Relaxed structures from a DFT study of one Ta atom on free-standing pristine monolayer 1H-WSe2, at 4% biaxial tension

They can include metastable forms and reference structures, such as a clean host or a free molecule. Learned potentials proposed many of the starting structures, and made any amorphous part.

A slab (Se54TaW27, net moment 3 μB), relaxed in r2SCAN+rVV10:
82
Lattice="15.4402 8.9144 0 -15.4402 8.9144 0 0 0 17" pbc="T T F"
Se -1.734 1.002 5.948
Se 1.732 1.002 5.948
Se -0.001 3.978 5.936
Se -11.997 6.926 5.94
Se -8.578 6.937 5.948
Se -5.151 6.935 5.949
Se 5.148 6.935 5.949
Se 8.575 6.937 5.948
Se 11.994 6.926 5.939
Se -10.283 9.912 5.948
Se -6.86 9.907 5.949
Se -3.432 9.901 5.949
Se 3.43 9.901 5.95
Se 6.858 9.907 5.949
Se 10.28 9.912 5.948
Se 1.709 12.863 5.95
Se -6.869 3.966 5.951
Se -3.445 3.966 5.95
Se 3.443 3.966 5.95
Se 6.867 3.966 5.95
Se -1.719 6.932 5.95
Se 1.717 6.932 5.95
Se -0.001 9.897 5.951
Se -5.144 12.875 5.951
Se -1.711 12.863 5.95
Se 5.142 12.875 5.951
Se -0.001 15.827 5.951
W -0.001 2.008 7.546
W -13.707 7.915 7.545
W 13.705 7.915 7.545
W -8.583 4.957 7.568
W -5.155 4.959 7.571
W -1.718 4.95 7.568
W 1.716 4.95 7.568
W 5.153 4.959 7.571
W 8.58 4.957 7.568
W -10.29 7.929 7.567
W -6.864 7.926 7.568
W -3.435 7.922 7.569
W -0.001 7.92 7.569
W 3.433 7.922 7.569
W 6.861 7.926 7.568
W 10.288 7.928 7.567
W -11.98 10.908 7.569
W -8.572 10.9 7.571
W -5.145 10.894 7.569
W -1.718 10.886 7.572
W 1.716 10.886 7.572
W 5.143 10.894 7.569
W 8.569 10.9 7.571
W 11.978 10.908 7.569
W -0.001 13.834 7.575
W -3.425 13.863 7.568
W 3.423 13.862 7.568
Se -1.692 0.978 9.166
Se 1.69 0.978 9.166
Se -6.872 3.968 9.189
Se -3.443 3.972 9.188
Se -0.001 3.969 9.188
Se 3.441 3.972 9.188
Se 6.869 3.968 9.189
Se -12.004 6.932 9.182
Se -8.579 6.937 9.187
Se -5.152 6.937 9.189
Se -1.719 6.931 9.186
Se 1.716 6.931 9.186
Se 5.149 6.937 9.189
Se 8.577 6.937 9.187
Se 12.002 6.931 9.183
Se -10.277 9.907 9.19
Se -6.858 9.906 9.188
Se -3.435 9.899 9.19
Se -0.001 9.895 9.191
Se 3.433 9.899 9.189
Se 6.856 9.906 9.188
Se 10.275 9.907 9.19
Se -5.144 12.876 9.185
Se -1.721 12.86 9.193
Se 1.719 12.86 9.193
Se 5.142 12.876 9.185
Se -0.001 15.876 9.162
Ta -0.002 17.82 11.064

A slab (Se54TaW27, net moment 1 μB), relaxed in r2SCAN+rVV10:
82
Lattice="15.4402 8.9144 0 -15.4402 8.9144 0 0 0 17" pbc="T T F"
Se -3.46 3.948 6.11
Se -0.044 3.95 6.113
Se 6.843 3.951 6.13
Se -8.598 6.908 6.109
Se -5.177 6.924 6.109
Se -1.747 6.924 6.106
Se 1.683 6.929 6.109
Se 5.128 6.915 6.125
Se 8.556 6.918 6.118
Se 11.992 6.924 6.119
Se -6.888 9.899 6.125
Se -3.457 9.896 6.105
Se -0.028 9.898 6.102
Se 3.407 9.884 6.109
Se 6.841 9.888 6.105
Se 10.272 9.888 6.108
Se 13.705 9.896 6.125
Se -5.171 12.866 6.118
Se -1.742 12.867 6.108
Se 1.689 12.859 6.11
Se 5.123 12.854 6.106
Se 8.557 12.856 6.102
Se -0.018 15.836 6.125
Se 3.398 15.817 6.113
Se 1.718 0.992 6.205
Se 3.405 3.943 6.192
Se -10.324 9.893 6.191
W -5.175 4.939 7.726
W -1.752 4.948 7.734
W 8.558 4.941 7.747
W 1.632 4.971 7.738
W -10.32 7.843 7.738
W -6.887 7.907 7.738
W -3.459 7.916 7.727
W -0.034 7.924 7.727
W 3.403 7.912 7.738
W 6.843 7.919 7.736
W 10.271 7.913 7.735
W 13.704 7.913 7.744
W -5.161 10.882 7.736
W -1.741 10.885 7.726
W 1.69 10.878 7.726
W 5.126 10.876 7.727
W 8.556 10.879 7.726
W 11.977 10.881 7.734
W -0.029 13.847 7.734
W 3.409 13.839 7.734
W 6.845 13.838 7.726
W -3.452 13.853 7.735
W -0.058 2.005 7.758
W 3.437 1.986 7.838
W 5.161 4.957 7.766
W -8.567 10.906 7.766
W 1.706 16.777 7.758
Se -5.169 6.918 9.349
Se -1.75 6.933 9.349
Se -0.028 9.899 9.348
Se 3.406 9.894 9.349
Se 5.129 12.848 9.349
Se 8.558 12.855 9.348
Se 1.654 0.956 9.397
Se -3.468 3.953 9.351
Se -0.058 3.975 9.378
Se 6.865 3.964 9.393
Se 3.379 4.082 9.43
Se -8.585 6.885 9.358
Se 8.56 6.93 9.359
Se 11.984 6.919 9.356
Se 1.67 6.952 9.358
Se 5.133 6.952 9.366
Se -10.218 9.801 9.428
Se -6.854 9.885 9.366
Se -3.447 9.892 9.352
Se 6.843 9.898 9.352
Se 10.264 9.892 9.354
Se 13.677 9.894 9.366
Se 1.689 12.85 9.351
Se -5.159 12.863 9.359
Se -1.742 12.858 9.354
Se -0.034 15.813 9.366
Se 3.413 15.792 9.378
Ta 3.529 2.039 10.898

A slab (Se54TaW27, net moment 3 μB), relaxed in r2SCAN+rVV10:
82
Lattice="15.4402 8.9144 0 -15.4402 8.9144 0 0 0 17" pbc="T T F"
Se 1.735 1.25 6.835
Se -0.004 4.173 6.803
Se 3.412 4.208 6.794
Se -8.361 6.774 6.784
Se -3.692 15.689 6.785
Se -0.284 15.702 6.828
Se -3.383 3.905 6.881
Se -11.809 6.846 6.873
Se -5.091 6.878 6.877
Se 8.481 6.883 6.873
Se -1.727 6.983 6.874
Se 5.125 6.997 6.876
Se 1.696 7.063 6.869
Se -10.408 9.826 6.933
Se -6.925 9.842 6.877
Se 10.327 9.839 6.882
Se 13.816 9.808 6.941
Se -3.494 9.877 6.864
Se 6.887 9.89 6.865
Se -0.035 9.957 6.882
Se 3.428 9.962 6.881
Se -8.652 12.828 6.879
Se -5.27 12.785 6.874
Se -1.839 12.811 6.88
Se 5.218 12.833 6.883
Se 8.666 12.784 6.874
Se 1.69 12.91 6.88
W 0.026 2.349 8.5
W 3.39 2.407 8.5
W -8.454 4.882 8.5
W -5.085 4.89 8.5
W 8.481 4.898 8.5
W -1.708 5.007 8.5
W 5.115 5.017 8.5
W 1.704 5.105 8.5
W -9.938 7.627 8.5
W -6.814 7.846 8.5
W 10.197 7.837 8.5
W -3.435 7.925 8.5
W 6.834 7.937 8.5
W -0.024 7.991 8.5
W 3.415 7.998 8.5
W -12.285 8.729 8.5
W -8.634 10.842 8.5
W -5.222 10.82 8.5
W 8.618 10.824 8.5
W 12.051 10.83 8.5
W -1.806 10.865 8.5
W 1.696 10.946 8.5
W 5.193 10.878 8.5
W -3.593 13.791 8.5
W -0.11 13.762 8.5
W 3.477 13.783 8.5
W -2.111 16.543 8.5
Ta 0.331 17.527 8.5
Se -3.383 3.905 10.119
Se -11.809 6.846 10.127
Se -5.091 6.878 10.123
Se 8.481 6.883 10.127
Se -1.727 6.983 10.127
Se 5.125 6.997 10.125
Se 1.696 7.063 10.132
Se -10.409 9.826 10.067
Se -6.925 9.842 10.123
Se 10.327 9.839 10.118
Se 13.816 9.808 10.059
Se -3.494 9.877 10.136
Se 6.887 9.89 10.135
Se -0.035 9.957 10.118
Se 3.428 9.962 10.119
Se -8.652 12.828 10.122
Se -5.27 12.785 10.126
Se -1.839 12.811 10.12
Se 5.218 12.833 10.117
Se 8.667 12.784 10.126
Se 1.69 12.91 10.12
Se 1.735 1.25 10.165
Se -0.004 4.173 10.197
Se 3.412 4.208 10.207
Se -8.361 6.775 10.216
Se -3.692 15.689 10.215
Se -0.284 15.703 10.172

A slab (Se54TaW27, net moment 5 μB), relaxed in r2SCAN+rVV10:
82
Lattice="15.4402 8.9144 0 -15.4402 8.9144 0 0 0 17" pbc="T T F"
Se 1.73 1.248 6.835
Se -0.009 4.171 6.803
Se 3.407 4.205 6.794
Se -8.366 6.772 6.784
Se -3.697 15.687 6.785
Se -0.288 15.7 6.828
Se -3.388 3.903 6.881
Se -11.814 6.843 6.873
Se -5.096 6.876 6.877
Se 8.476 6.88 6.873
Se -1.732 6.98 6.873
Se 5.12 6.994 6.875
Se 1.691 7.061 6.868
Se -10.414 9.823 6.933
Se -6.93 9.84 6.877
Se 10.322 9.836 6.881
Se 13.811 9.806 6.94
Se -3.499 9.874 6.864
Se 6.882 9.888 6.865
Se -0.04 9.954 6.881
Se 3.424 9.96 6.881
Se -8.657 12.826 6.879
Se -5.276 12.782 6.874
Se -1.844 12.809 6.88
Se 5.213 12.831 6.882
Se 8.661 12.782 6.873
Se 1.685 12.907 6.879
W 0.021 2.347 8.5
W 3.384 2.404 8.5
W -5.09 4.888 8.5
W 8.476 4.896 8.5
W -1.713 5.005 8.5
W 5.11 5.015 8.5
W 1.698 5.103 8.5
W -9.943 7.625 8.5
W -6.819 7.843 8.5
W 10.192 7.835 8.5
W -3.44 7.922 8.5
W 6.829 7.935 8.5
W -0.03 7.989 8.5
W 3.41 7.995 8.5
W -12.291 8.727 8.5
W -8.64 10.84 8.5
W -5.227 10.818 8.5
W 8.613 10.822 8.5
W 12.046 10.828 8.5
W -1.811 10.863 8.5
W 1.691 10.943 8.5
W 5.188 10.876 8.5
W -3.599 13.789 8.5
W -0.114 13.76 8.5
W 3.472 13.78 8.5
W 6.981 13.794 8.5
W -2.116 16.541 8.5
Ta 0.325 17.525 8.5
Se -3.388 3.903 10.119
Se -11.814 6.843 10.127
Se -5.096 6.875 10.123
Se 8.476 6.881 10.127
Se -1.732 6.98 10.126
Se 5.12 6.995 10.125
Se 1.69 7.061 10.131
Se -10.414 9.823 10.068
Se -6.93 9.84 10.123
Se 10.322 9.837 10.118
Se 13.81 9.806 10.059
Se -3.499 9.874 10.136
Se 6.882 9.888 10.135
Se -0.04 9.954 10.118
Se 3.424 9.96 10.119
Se -8.657 12.826 10.122
Se -5.275 12.782 10.126
Se -1.844 12.809 10.12
Se 5.213 12.831 10.117
Se 8.661 12.782 10.126
Se 1.685 12.907 10.12
Se 1.73 1.248 10.166
Se -0.009 4.171 10.197
Se 3.407 4.206 10.207
Se -8.366 6.772 10.216
Se -3.697 15.687 10.215
Se -0.288 15.7 10.172

A slab (Se54TaW27, net moment 1 μB), relaxed in r2SCAN+rVV10:
82
Lattice="15.4402 8.9144 0 -15.4402 8.9144 0 0 0 17" pbc="T T F"
Se -1.74 1.013 6.114
Se -3.447 3.972 6.11
Se -0.015 3.961 6.126
Se 3.419 3.962 6.124
Se 6.85 3.973 6.11
Se -8.58 6.942 6.109
Se -5.153 6.94 6.102
Se -1.725 6.939 6.108
Se 1.702 6.931 6.119
Se 5.128 6.939 6.108
Se 8.556 6.94 6.102
Se 11.983 6.942 6.109
Se -10.297 9.927 6.113
Se -6.869 9.915 6.106
Se -3.441 9.91 6.105
Se -0.011 9.91 6.118
Se 3.414 9.91 6.118
Se 6.844 9.91 6.106
Se 10.272 9.915 6.106
Se -5.154 12.886 6.109
Se -1.723 12.88 6.125
Se 1.702 12.877 6.13
Se 5.125 12.881 6.125
Se 8.557 12.886 6.109
Se -12.027 6.944 6.191
Se -13.738 9.88 6.205
Se -0.01 15.859 6.192
W -8.589 4.961 7.738
W -5.163 4.962 7.726
W -1.733 4.966 7.735
W 1.702 4.954 7.745
W 5.136 4.966 7.734
W 8.566 4.962 7.726
W -6.86 7.932 7.726
W -3.442 7.929 7.726
W -0.015 7.927 7.735
W 3.419 7.927 7.735
W 6.845 7.929 7.726
W 10.263 7.932 7.727
W -10.251 7.965 7.738
W 13.653 7.966 7.738
W -8.578 10.907 7.734
W -5.154 10.902 7.726
W -1.735 10.893 7.736
W 1.701 10.896 7.747
W 5.138 10.893 7.736
W 8.557 10.902 7.727
W 11.981 10.907 7.734
W -3.448 13.875 7.738
W -0.063 1.997 7.759
W -11.974 10.913 7.758
W -0.011 13.83 7.766
W 3.414 13.832 7.767
W 1.703 16.809 7.838
Se -6.873 3.967 9.349
Se -5.152 6.94 9.348
Se 8.555 6.939 9.348
Se -6.86 9.913 9.349
Se 10.263 9.913 9.349
Se -5.164 12.881 9.349
Se 1.702 1.038 9.398
Se -3.455 3.977 9.351
Se -0.027 3.986 9.367
Se 3.431 3.987 9.367
Se 6.859 3.977 9.351
Se -11.893 6.897 9.431
Se -8.553 6.942 9.358
Se -1.733 6.944 9.354
Se 1.702 6.94 9.357
Se 5.136 6.944 9.354
Se 11.956 6.942 9.358
Se -10.268 9.927 9.377
Se -3.449 9.904 9.351
Se -0.02 9.901 9.359
Se 3.423 9.901 9.359
Se 6.852 9.904 9.351
Se 13.67 9.927 9.379
Se -1.752 12.857 9.366
Se 1.701 12.852 9.394
Se 5.155 12.858 9.367
Se -0.142 15.813 9.427
Ta 1.701 16.702 10.898

A slab (Se54TaW27, net moment 5 μB), relaxed in r2SCAN+rVV10:
82
Lattice="15.4402 8.9144 0 -15.4402 8.9144 0 0 0 17" pbc="T T F"
Se -1.732 1.25 6.834
Se -3.408 4.208 6.794
Se 0.007 4.174 6.803
Se 8.364 6.775 6.784
Se 0.287 15.703 6.827
Se 3.695 15.69 6.785
Se 3.386 3.906 6.881
Se 11.811 6.845 6.873
Se -8.477 6.883 6.874
Se 5.094 6.879 6.877
Se -5.122 6.998 6.876
Se 1.73 6.984 6.874
Se -1.692 7.064 6.869
Se -13.812 9.81 6.941
Se -10.323 9.839 6.882
Se 6.928 9.843 6.878
Se 10.412 9.826 6.933
Se -6.883 9.891 6.865
Se 3.498 9.878 6.865
Se -3.425 9.963 6.882
Se 0.039 9.957 6.882
Se -8.663 12.784 6.874
Se -5.215 12.833 6.883
Se 1.843 12.812 6.881
Se 5.274 12.785 6.874
Se 8.656 12.829 6.879
Se -1.686 12.91 6.88
W -0.023 2.35 8.5
W -3.386 2.406 8.5
W -8.478 4.898 8.501
W 5.088 4.891 8.5
W 8.457 4.882 8.5
W -5.111 5.017 8.5
W 1.711 5.008 8.5
W -1.7 5.106 8.5
W 9.941 7.627 8.5
W -10.193 7.838 8.5
W 6.817 7.846 8.5
W -6.83 7.937 8.501
W 3.438 7.926 8.501
W -3.412 7.998 8.501
W 0.028 7.992 8.501
W 12.289 8.728 8.5
W -12.047 10.831 8.5
W -8.614 10.825 8.5
W 5.225 10.821 8.501
W 8.638 10.843 8.5
W -5.19 10.879 8.5
W -1.693 10.947 8.5
W 1.809 10.866 8.501
W -3.474 13.783 8.5
W 0.113 13.762 8.5
W 3.597 13.792 8.5
W 2.115 16.543 8.5
Ta -0.327 17.527 8.499
Se 3.386 3.906 10.119
Se 11.812 6.845 10.126
Se -8.477 6.883 10.128
Se 5.094 6.879 10.123
Se -5.122 6.997 10.125
Se 1.73 6.983 10.127
Se -1.692 7.063 10.132
Se -13.812 9.809 10.059
Se -10.323 9.839 10.119
Se 6.929 9.843 10.123
Se 10.413 9.826 10.067
Se -6.883 9.891 10.136
Se 3.498 9.878 10.137
Se -3.425 9.963 10.12
Se 0.038 9.958 10.119
Se -8.663 12.785 10.127
Se -5.215 12.833 10.117
Se 1.842 12.812 10.12
Se 5.274 12.786 10.127
Se 8.656 12.828 10.122
Se -1.687 12.911 10.12
Se -1.732 1.25 10.165
Se -3.408 4.207 10.206
Se 0.007 4.173 10.197
Se 8.364 6.775 10.216
Se 0.286 15.703 10.172
Se 3.695 15.69 10.215
